{"formula": "low-density amorphous InGaZnO₄ (4.75 g/cm³)", "case": "O atom (bonded to 2 In, 1 Ga and 1 Zn; 2.50 Å from the defect) at an O vacancy (charge +2; the missing O was bonded to 1 In, 1 Ga and 2 Zn; nearest metals Zn at 2.0 Å, Ga at 2.1 Å, Zn at 2.1 Å, In at 2.9 Å and Zn at 3.1 Å)", "xc": "r²SCAN", "remark": "such values missed their lab check; a learned potential made the glass; the sign means little, as η is near 1", "¹⁷O QCC (C_Q) [MHz]": 1.61, "ηQ": 0.91}